IrZnIn$_{2}$ [P6$_{3}$/mmc, no. 194], (11$\bar{2}$0) face, 11.1 Å thick / BEEF-vdW (remark: doubtful: it includes the strain energy of another functional's geometry) / E$_{surf}$ 0.8 J/m²
ScNi, slab cut parallel to the (110) plane, ~9 Å thick, outermost Ni replaced by Pt / HSE / workfunction 3.6 eV